Task: estimate the r²SCAN-L result for V3CrMoAl [I4/mmm] (remark: doubtful: it includes the strain energy of another functional's geometry).
Answer: ΔE_mix vs. P4/mmm V3Cr2Al and P4/mmm V3Mo2Al 18.74 meV atom⁻¹